DFT results

DFT (PBEsol) predicts that tetragonal KO$_{2}$ has a spin moment of O of 0.32 μB.